Compound; Symmetry; Theory; Result
LaCoN₃; C2/m; r²SCAN; "conduction-band effective mass along b 1.5 m_0; effective mass of electrons at an angle of 3° to the normal of the ab plane 1.7 m_0; electron effective mass along a direction 3° from [100] 3.0 m_0"
C₂₁H₁₆N₂; P1̄; r2SCAN+rVV10; "electron effective mass at 18° from the normal to the bc plane 1.7 m_0; electron effective mass at 18° from [111̄] 2.1 m_0; electron effective mass at 22° from the normal to the ac plane 7.3 m_0"
SrHgBe₂F₈; C2/m; HSE; calculated energy band gap 5.59 eV
La₂RuCu₃Sn₄; P4̄m2; r²SCAN; "rigidity modulus 33.2 GPa; elastic modulus (E) 88.6 GPa; Poisson's ratio ν 0.33; ρ_calc 8.00 g/cc; hydrostatic bulk modulus 88.9 GPa; elastic anisotropy (universal index) 0.16"
Ce₂Sm₂C₂I₂Br₃; C2/m; r2SCAN+rVV10; "ρ × λ (worst axis) 681 ×10⁻¹⁶ Ω m²; spin polarization P of the electric current -7 %"
La₂₁Fe₈C₁₂Sb₇; Fm3̄m; r²SCAN; "C 2p orbital occupancy per atom 3.2; occupied C 2p band center relative to the Fermi level -3.03 eV; Sb 5s orbital occupancy per atom 1.5; occupied Sb 5s band center relative to the Fermi level -9.05 eV; Sb 5p orbital occupancy per atom 3.7; occupied Sb 5p band center relative to the Fermi level -2.30 eV"
Sc₆As₂PSe₃; C2/m; r²SCAN; "electric field gradient Vzz at As 0.41 ×10²¹ V/m²; asymmetry parameter of the electric field gradient at As 0.69; modulus of the arsenic nuclear quadrupole coupling e²Qq/h 3.07 MHz; As NQR frequency ν_NQR (highest line) 1.65 MHz; electric field gradient Vzz at P -0.25 ×10²¹ V/m²; asymmetry parameter of the electric field gradient at P 0.41"
Mg₃Ir₅Si₂; P4/mbm; r²SCAN; "unscreened plasma frequency 3.84 eV; rms electron group velocity at EF 5.74 ×10⁵ m/s; ρ0 × λ 20.8 ×10⁻¹⁶ Ω m²; minimum unscreened plasma frequency 2.99 eV; largest intraband plasma frequency 5.14 eV; best-axis ρλ 11.3 ×10⁻¹⁶ Ω m²"
K₂Cr₂PuS₆; C2/m; r2SCAN shifted to the HSE06 gap; "refractive index n for 589 nm light polarised normal to (001) 2.25; b-axis refractive index at 589 nm 2.73; RI at 589 nm (along a) 2.81"
Sc₂Ir₅AlB₂; P4/mbm; r²SCAN; "reflectance at 450 nm 48 %; reflectance at 550 nm 49 %; reflectance at 633 nm 49 %; reflectance at 650 nm 49 %"
HfZrTi₂P₂; I4mm; r²SCAN; "D(EF) with spin-orbit interaction 0.42 per eV per atom; cohesive energy with SOC 5.85 eV per atom"
YRu₆As₄; P6̄m2; r²SCAN; "electric field gradient Vzz at Y -2.59 ×10²¹ V/m²; asymmetry parameter of the electric field gradient at Y 0.00"
Ag2TeSe2S; Cmc21; r2SCAN+rVV10; "mean Bader effective charge QB of Ag 0.36 e; mean Bader effective charge QB of Te 0.89 e; mean Bader effective charge QB of Se -0.46 e; mean Bader effective charge QB of S -0.68 e"
Ba2Ni2Sn2N; C2/m; r²SCAN; "unscreened plasma energy of the conduction electrons 3.10 eV; minimum Drude plasma frequency over polarization directions 1.78 eV; lowest plasmon energy ħω_pl 11.28 eV; solar absorptance at zero transmittance 50 %; visible light transmittance of a 10 nm film 43 %; hyperbolic bandwidth 0.10 eV"
Ba₃WO₅Br₂; Cmcm; r²SCAN; "Bader volume averaged over Ba sites 25.9 Å³; Bader volume averaged over W sites 10.1 Å³; Bader volume averaged over O sites 16.0 Å³; Bader volume averaged over Br sites 37.9 Å³"
Y₃O; P6₃22; r²SCAN; "mean Bader effective charge QB of Y 0.52 e; mean Bader effective charge QB of O -1.57 e"
MgRhSi; Pnma; r²SCAN; "reflectance at 450 nm 43 %; reflectance at 550 nm 53 %; reflectance at 633 nm 57 %; reflectance at 650 nm 58 %"
C14H10N2O; P-1; r2SCAN+rVV10; "single-crystal elastic constant C11 27.4 GPa; single-crystal elastic constant C12 10.8 GPa; single-crystal elastic constant C13 14.2 GPa; single-crystal elastic constant C22 27.4 GPa; single-crystal elastic constant C23 8.6 GPa; single-crystal elastic constant C33 14.6 GPa"
KNa₃Pa₂Se₆; C2/m; r2SCAN+rVV10; Pa-projected spin moment magnitude from a calculation with spin-orbit coupling 0.86 Bohr magnetons
K₃PmHo₂Se₆; C2/m; r2SCAN+rVV10; E_form -2.05 eV per atom
Ti₃C₂Sb; P6₃/mmc; r²SCAN; "lightness in the CIE L*a*b* color space 72; a* (CIELAB colour) 10; color parameter b* 1; colour coordinate C* (CIELAB) 10"
NaLiLa2S4; Imma; r²SCAN; "energy above the convex hull 50 meV/atom; cohesive energy (E_coh) 4.88 eV per atom; ρ_calc 3.63 g/cc"
TaNbAu₂; Cmm2; r²SCAN; "unscreened plasma frequency 5.96 eV; rms electron group velocity at EF 6.02 ×10⁵ m/s; ρ0 × λ 9.07 ×10⁻¹⁶ Ω m²; minimum unscreened plasma frequency 4.90 eV; largest intraband plasma frequency 6.65 eV; best-axis ρλ 6.71 ×10⁻¹⁶ Ω m²"
YScPdPt; Amm2; r²SCAN; "volume-specific absorption cross-section σ_abs/V of a small sphere in H₂O (400–700 nm) 19 μm²/μm³; volume-specific absorption cross-section σ_abs/V of a small sphere in H₂O (700–1350 nm) 7.1 μm²/μm³"
Li₂Ba₂CeSe₅; C2/m; r2SCAN+rVV10; "Li–Se nearest-neighbor distance 2.44 angstrom; Ce–Se nearest-neighbor distance 2.80 angstrom; Ba–Se nearest-neighbor distance 3.21 angstrom"
GeSi; P-6m2; r²SCAN; "K/G 1.34; P-wave velocity VP 6.55 km s⁻¹; S-wave velocity VS 4.00 km s⁻¹; Debye-averaged speed of sound 4.42 km s⁻¹; Debye temperature θD 475 K; minimum lattice contribution to the thermal conductivity 1.1 W m⁻¹ K⁻¹"
FeGa₂Se₂S₂; C2; r²SCAN; average volume per atom 22.8 Å³ per atom
Bi₂SnSe₄; R3̄m; GW (G₀W₀@r2SCAN); "calculated Eg^dir 0.78 eV; quasiparticle renormalization factor Z at the VBM 0.76; quasiparticle renormalization factor Z at the CBM 0.78; calculated fundamental gap including spin–orbit effects 0.29 eV; calculated SOC-corrected minimum direct gap 0.29 eV"
YCu2Se3; C2/m; r²SCAN; "reflectance at 450 nm 28 %; reflectance at 550 nm 23 %; reflectance at 633 nm 17 %; reflectance at 650 nm 16 %"
Nd(NO₃)(SO₄)·3H₂O; P2₁/m; r2SCAN+rVV10 shifted to the HSE06 gap; "refractive index extrapolated to infinite wavelength 1.62; high-frequency relative permittivity 2.63; refractive index n (λ = 589 nm) 1.64; birefringence in the long-wavelength limit 0.125; double refraction for 589 nm light 0.135; constringence 57"
HgNpSnBr₆; P312; r2SCAN+rVV10; "NV (300 K) 1.5e+19 per cm³; splitting between the top valence band and the next same-spin band 1.21 eV; depth of the opposite-spin valence-band top below the VBM 0.21 eV"
CuZn₂Ta₂O₈; C2/c; r2SCAN+U; calculated energy band gap 1.97 eV